DFT results

Pt4NiAg in P4/mmm, no. 123, (101) slab, slab thickness = 10.7 Å
functional: DFT (r2SCAN)
magnetization M: 0.3 μ_B/atom

Cs4BeP2 in R-3m, neutral Cs vacancy (11-fold site), 28-atom cell
functional: DFT-PBEsol
remark: doubtful
net spin magnetisation per cell: 0.226 Bohr magnetons
largest on-site spin moment: 0.012 Bohr magnetons

Mg3MnO4 in Cmmm, neutral Mn vacancy, 32-atom cell
functional: r²SCAN+rVV10
calculated largest Eg near the Fermi energy: 1.193 eV
calculated E_gap (HOMO-LUMO): 0.000 eV

Ca2Ga7Ge in P-4m2, no. 115, neutral Va_Ga center (site 1 of 5), 30 atoms per supercell, pure elements as reference
functional: DFT-PBEsol
remark: doubtful
energy of formation: 0.5 eV

YScCS in R3m, (11-20) surface, 7.1 Å film
functional: hybrid DFT (HSE06)
calculated lowest direct bandgap: 1.568 eV

Sc3Ti2TaN6 in C2/m, no. 12, Nb_Ti center, 1 out of 6
functional: DFT-PBEsol
energy of substitution: 1.3 eV

Sr2Ni4AlGe3 in P-4m2, no. 115, neutral Va_Ge center (4-fold site), calculated in a cell of 30 atoms
functional: hybrid DFT (HSE06)
DOS within ~0.4 eV of EF: 0.491 states/eV per atom

Y3Cu9Al2 in C2/m, neutral Y vacancy (18-fold site), 28-atom cell, from the pure elements
functional: hybrid DFT (HSE06)
remark: doubtful: it includes the strain energy of another functional's geometry
energy of formation: 3.3 eV

Ba2Sr6Ca in C2/m, no. 12, (100) slab, slab thickness = 6.2 Å
functional: DFT (LDA)
remark: doubtful
DOS within ~0.2 eV of EF: 1.127 states/eV per atom

ScAuCuGa in F-43m, no. 216
functional: DFT-PBEsol
ΔEf: -0.5 eV per atom

Pb3S2Te in C2/c, no. 15
functional: LAK
calculated lowest direct bandgap: 1.133 eV

Hf4FePt in P4/mcc
functional: DFT (r2SCAN)
ΔEf: -0.4 eV per atom

MgPtPdAg in Pmmm, no. 47, neutral Ag_Pt center, calculated in a cell of 32 atoms
functional: r²SCAN-L
DOS within ~0.4 eV of EF: 0.346 states/eV per atom

ilmenite LiNbO3, Sn_Nb center, 1 out of 8
functional: DFT (r2SCAN)
unit cell dimension a: 5.226 Å
lattice constant c: 14.21 Å
mean distance between the dopant and its 6 nearest neighbours: 2.071 Å
relative change in volume per atom: 0.561 %

PtPd6Ag2 in C2/m, no. 12, (100) slab, slab thickness = 8.3 Å
functional: PET-MAD-S 1.6 (machine-learned potential)
surface energy: 1.6 J m⁻²

Mg3Nb6O11 in P-3m1, no. 164, Mo_Mg center (4-fold site), 1 out of 6
functional: optB88-vdW
remark: doubtful: the moment doesn't fit the electron count, so bands are partly filled on this k-mesh
net spin magnetisation per cell: 2.344 Bohr magnetons
largest on-site spin moment: 1.592 Bohr magnetons